Computed values

When TaZnGaAl (I-4m2) is calculated with r2SCAN, the mean Bader basin volume (Ta) is 19.6 Å³, the mean Bader basin volume (Zn) is 14.5 Å³, the mean Bader basin volume (Ga) is 16.5 Å³ and the mean Bader basin volume (Al) is 10.9 Å³.

When Y3Cu4Sn2Si2 (Immm) is calculated with r2SCAN, the colour CIELAB (L*) is 75, the colour CIELAB (a*) is 2, the colour CIELAB (b*) is 0.00 and the colour CIELAB (C*) is 2.

We ran r2SCAN on Pd2ZrSi (Cmcm) and found that its elastic constant (C44) is 64.9 GPa, its elastic constant (C55) is 96.2 GPa and its elastic constant (C66) is 63.9 GPa.

We ran r²SCAN+U+rVV10 on triclinic CsHg2MnBr8 (P-1) and found that its other spins edge below the valence band top is 0.21 eV and its other spins edge above the conduction band bottom is 1.85 eV.

We ran r²SCAN + spin-orbit coupling on monoclinic RbAcTiO4 (P21/m) and found that its valence spin splitting is 0.00 meV, its valence spin splitting coefficient α is 0.00 eV Å, its conduction spin splitting is 0.00 meV and its conduction spin splitting coefficient α is 0.00 eV Å.

When rhombohedral Sc4Pd2PtAg (R-3m) is calculated with r2SCAN, the wavelength (dip in reflectance) is 440 nm and the reflectance (dip in reflectance) is 24 %.

When rhombohedral GdYO2 (R-3m) is calculated with r2SCAN, the largest spin moment within a sphere is 6.91 μB.

When orthorhombic Bi3Sb (Pmm2) is calculated with r²SCAN+rVV10, the states at Fermi level with spin-orbit coupling is 0.07 per eV per atom.

When tetragonal Ti2CoPt9 (P4/mmm) is calculated with r²SCAN + spin-orbit coupling, the orbital moments (spins along c, Ti) is 0.003 μB, the orbital moments (spins along c, Co) is 0.054 μB, the orbital moments (spins along b, Ti) is 0.003 μB and the orbital moments (spins along b, Co) is 0.078 μB.

We ran r2SCAN on orthorhombic La2TiO5 (Pnma) and found that its gap slope with pressure is 9.6 meV/GPa, its theoretical gap slope with log volume is -1.18 eV, its theoretical least direct gap slope with log volume is -1.45 eV and its hydrostatic bulk modulus is 123 GPa.

When orthorhombic La3O2F5 (Pnma) is calculated with r2SCAN, the distance to the next valence band is 0.00 eV.

When Ba8Pt3Cu (R-3m) is calculated with r²SCAN+rVV10, the interband ε2 (3 eV) is 3.1 and the interband ε2 (5 eV) is 4.4.

We ran r²SCAN+U on BaSn2VF8 (P-1) and found that its other spins edge below the valence band top is 1.60 eV and its other spins edge above the conduction band bottom is 0.03 eV.

When orthorhombic YbNiAl2 (Cmcm) is calculated with r2SCAN, the quadrupole coupling size (Al) is 7.94 MHz and the highest NQR line (Al) is 2.37 MHz.

When monoclinic CaPt4As6 (C2/c) is calculated with r2SCAN, the electrons per atom (filled shells, Pt 5d) is 8.9, the band centre from the valence band top (filled shells, Pt 5d) is -3.61 eV, the electrons per atom (filled shells, As 4s) is 1.7, the band centre from the valence band top (filled shells, As 4s) is -11.21 eV, the electrons per atom (filled shells, As 4p) is 3.5 and the band centre from the valence band top (filled shells, As 4p) is -3.71 eV.

When monoclinic RbFeIrO6 (C2) is calculated with r²SCAN+U, the volume is 15.9 Å³ per atom.